Calculated properties

2D SnGeSe2 (SnS prototype), top Ge+Se, bottom Sn+Se, polar initial guess, then relaxed
functional: r²SCAN
remark: not checked against measurements
valence band maximum relative to the vacuum above: -5.190 eV
conduction band minimum relative to the vacuum above: -3.736 eV

AbbA CaB-stacked parallel MgCl2-on-GaS heterobilayer, stacking notation starts at the bottom, capitals mark anions, common in-plane lattice imposed on the layers
functional: rev-vdW-DF2 with spin-orbit coupling
remark: not checked against measurements
valence band maximum relative to the vacuum above (at 0.27 of the way from Γ to K): -6.293 eV
share of the valence band maximum on layer 1 from the bottom: 97 %
share of the valence band maximum on layer 2 from the bottom: 3 %
conduction band minimum relative to the vacuum above (at Γ): -3.908 eV
share of the conduction band minimum on layer 1 from the bottom: 98 %
share of the conduction band minimum on layer 2 from the bottom: 2 %